First-principles data

low-cristobalite SiO2(101) with 4.9 F per nm², ligand transfer F* + CCl4 → Cl* + CFCl3, which hands Cl to a top Si atom (originally bonded to 3 O and 1 F), periodic surface cell, 1.63 nm² in area; r2SCAN+rVV10 (remark: the saddle may be that of another motion); ΔZPE of activation from the adsorbed state -0.01 eV; ΔZPE of the transition state relative to the separated reactants 0.00 eV